DFT results

Compound, Space group, Case, Functional, Remark, Surface energy [J/m2]
IrRh₃, "Pmmm, No. 47", "(110) face, slab thickness = 8.8 Å", HSE06, doubtful: it includes the strain energy of another functional's geometry, 2.42
Pt₂NiAg, "R3̄m, No. 166", "(112̄0) face, slab thickness = 6.8 Å", PET-OMat-S (machine-learned potential), -, 1.69
HgZnTe₂, "Pmn2₁, No. 31", "(100) face, slab thickness = 8.9 Å", mBEEF, doubtful: it includes the strain energy of another functional's geometry, 0.17
Au2Cu, I4/mmm, "(001) surface, 11.0 Å film", r2SCAN, -, 0.83
platinum disulfide, "Fd3̄m, No. 227", "(001) face, slab thickness = 12.5 Å", TPSS, doubtful: it includes the strain energy of another functional's geometry, 0.81
LaPd4Sn2, I4/mcm, "(101) surface, 8.8 Å film", r2SCAN, -, 1.20
CaFePN, "P4/nmm, No. 129", "(100) face, slab thickness = 5.4 Å", vdW-DF-cx, doubtful: it includes the strain energy of another functional's geometry, 2.17
Ba₃Sr₂Ca, "Cmmm, No. 65", "(100) face, slab thickness = 6.6 Å", r2SCAN, -, 0.34
Heusler HfPd₂Sn, "Fm3̄m, No. 225", "(110) face, slab thickness = 4.6 Å", MACE-MPA-0 (machine-learned potential), -, 1.04
Ba₂TlPCl₂, "P6̄m2, No. 187", "(112̄0) face, slab thickness = 4.4 Å", PBEsol, -, 0.35
CdSn₂Te₃, "I4/mmm, No. 139", "(100) face, slab thickness = 8.8 Å", OFR2, doubtful: it includes the strain energy of another functional's geometry, 0.25
Pd₈AuIn₂, "C2/m, No. 12", "(001) face, slab thickness = 18.1 Å", r2SCAN-L, doubtful: it includes the strain energy of another functional's geometry, 1.34
BaZnInGa₂, "Imm2, No. 44", "(010) face, slab thickness = 11.3 Å", LDA, doubtful: it includes the strain energy of another functional's geometry, 0.98
Nb₈Fe, "Fmmm, No. 69", "(001) face, slab thickness = 6.8 Å", HSE06, doubtful: it includes the strain energy of another functional's geometry, 2.10
MgMnRhPt, "F4̄3m, No. 216", "(110) face, slab thickness = 8.6 Å", LDA, doubtful: it includes the strain energy of another functional's geometry, 1.98
Cs2In2As2O, C2/m, "(010) surface, 6.5 Å film", SevenNet-l3i5+D3(BJ) (machine-learned potential), -, 0.46